## V2CoNiSi2 in P-4m2, -1% biaxial strain in the (001) plane
MACE-MPA-0 (machine-learned potential) results
energy difference ΔE with respect to the unstrained lattice: 2.160 meV/atom
mean in-plane stress σ_∥ (positive = tensile): -2.529 GPa

## TlC4O2F2 in P-1, uniaxial [010] strain of +1.5%
DFT-PBEsol results
energy difference ΔE with respect to the unstrained lattice: 0.037 meV/atom
uniaxial stress σ (positive in tension): 0.194 GPa

## AgCu4CoSn2 in Pmm2, -1% biaxial strain in the (010) plane
SevenNet-l3i5 (machine-learned potential) results
energy difference ΔE with respect to the unstrained lattice: 1.164 meV/atom
mean in-plane stress σ_∥ (positive = tensile): -1.251 GPa

## BiInAu3 in P3m1, (0001) plane strained biaxially by +2%
WC results
remark: doubtful
energy difference ΔE with respect to the unstrained lattice: 7.311 meV/atom

## post-perovskite MgGeO3, +1% (001) biaxial strain, out-of-plane dimension fixed
PET-OMAD-S (machine-learned potential) results
energy difference ΔE with respect to the unstrained lattice: 2.458 meV/atom
mean in-plane stress σ_∥ (positive = tensile): 4.183 GPa

## Au, +1.5% (111) biaxial strain, out-of-plane dimension fixed
PET-OMAD-S (machine-learned potential) results
energy difference ΔE with respect to the unstrained lattice: 7.650 meV/atom
mean in-plane stress σ_∥ (positive = tensile): 4.608 GPa

## Mg3BN3 in P4/mmm, uniaxial [001] strain of +1%
DFT-PBEsol results
energy difference ΔE with respect to the unstrained lattice: 0.786 meV/atom
uniaxial stress σ (positive in tension): 2.497 GPa

## Ni2CeP2 in I4/mmm, (100) plane strained biaxially by +1.6%
DFT-r2SCAN results
energy difference ΔE with respect to the unstrained lattice: 5.987 meV/atom
mean in-plane stress σ_∥ (positive = tensile): 4.033 GPa

## NbTiN2 in P4/mmm, +1.6% (001) biaxial strain, out-of-plane dimension fixed
DFT-PBEsol results
remark: doubtful
energy difference ΔE with respect to the unstrained lattice: 11.69 meV/atom

## GaZr2B in R-3m, (11-20) plane strained biaxially by +0.5%
SevenNet-l3i5 (machine-learned potential) results
energy difference ΔE with respect to the unstrained lattice: 0.413 meV/atom
mean in-plane stress σ_∥ (positive = tensile): 0.739 GPa

## orthorhombic tridymite (SiO2) in C2221, uniaxial [100] strain of -2%
Tersoff (force field) results
energy difference ΔE with respect to the unstrained lattice: 1.362 meV/atom
uniaxial stress σ (positive in tension): -1.397 GPa

## Pb4SnSe2Te3 in Imm2, +1.5% biaxial strain in the (010) plane
DFT-PBEsol results
energy difference ΔE with respect to the unstrained lattice: 5.603 meV/atom
mean in-plane stress σ_∥ (positive = tensile): 1.873 GPa

## CoIrHfSc in F-43m, (110) plane strained biaxially by +1%
MACE-MPA-0 (machine-learned potential) results
energy difference ΔE with respect to the unstrained lattice: 2.418 meV/atom
mean in-plane stress σ_∥ (positive = tensile): 2.305 GPa

## Ga3AuZr2 in R-3m, +2.4% (11-20) biaxial strain, out-of-plane dimension fixed
PET-MAD-S 1.6 (machine-learned potential) results
energy difference ΔE with respect to the unstrained lattice: 19.10 meV/atom
mean in-plane stress σ_∥ (positive = tensile): 6.926 GPa

## GaIn3Se4 in R3m, +2% (0001) biaxial strain, out-of-plane dimension fixed
rev-vdW-DF2 results
energy difference ΔE with respect to the unstrained lattice: 5.550 meV/atom
mean in-plane stress σ_∥ (positive = tensile): 1.553 GPa

## Al4Nb2Lu in I4/mmm, (001) plane strained biaxially by +2%
PET-MAD-S 1.6 (machine-learned potential) results
energy difference ΔE with respect to the unstrained lattice: 9.644 meV/atom
mean in-plane stress σ_∥ (positive = tensile): 4.175 GPa

## SnPb5Se6 in P-3m1, (11-20) plane strained biaxially by +2%
GFN1-xTB (tight binding) results
energy difference ΔE with respect to the unstrained lattice: 10.63 meV/atom
mean in-plane stress σ_∥ (positive = tensile): 3.272 GPa

## Mg3P2O8 in Cmce, +2% (001) biaxial strain, out-of-plane dimension fixed
DFT-r2SCAN results
energy difference ΔE with respect to the unstrained lattice: 6.214 meV/atom
mean in-plane stress σ_∥ (positive = tensile): 5.353 GPa

## As2SSe2 in R-3m, under uniaxial strain of +2.4% in the [11-20] direction, other dimensions fixed
rev-vdW-DF2 results
energy difference ΔE with respect to the unstrained lattice: 4.447 meV/atom
uniaxial stress σ (positive in tension): 2.690 GPa

## Fe2Si in P-3m1, +1% biaxial strain in the (0001) plane, other dimensions held
DFT-PBEsol results
energy difference ΔE with respect to the unstrained lattice: 3.924 meV/atom
mean in-plane stress σ_∥ (positive = tensile): 6.091 GPa

## tetradymite-type Bi2Te2Se in R-3m, +4.5% uniaxial strain along [11-20]
r2SCAN+D3(BJ) results
energy difference ΔE with respect to the unstrained lattice: 11.11 meV/atom
uniaxial stress σ (positive in tension): 2.373 GPa

## RuNiIr6 in Cmmm, (001) plane strained biaxially by +2.4%
DFT-PBEsol results
energy difference ΔE with respect to the unstrained lattice: 34.45 meV/atom
mean in-plane stress σ_∥ (positive = tensile): 16.35 GPa

## PtHf3Se8 in P1, (001) plane strained biaxially by -1%
SevenNet-l3i5+D3(BJ) (machine-learned potential) results
energy difference ΔE with respect to the unstrained lattice: 1.173 meV/atom
mean in-plane stress σ_∥ (positive = tensile): -0.850 GPa

## cubic SrTiO3 in Pm-3m, -2.4% biaxial strain in the (111) plane
DFT-PBEsol results
energy difference ΔE with respect to the unstrained lattice: 16.71 meV/atom
mean in-plane stress σ_∥ (positive = tensile): -9.726 GPa